Simulation summary

the gas-phase abstraction SiHCl3 + CH3 → SiHCl2 + CH3Cl was studied in ωB97X-D3(BJ), where its molar activation entropy from infinitely separated reactants along the doublet reaction path at 1 bar and 298 K equals -111.5 J/(mol K) and its ΔE$_{ZPE}$ (doublet TS minus separated reactants) equals 10.9 kJ/mol.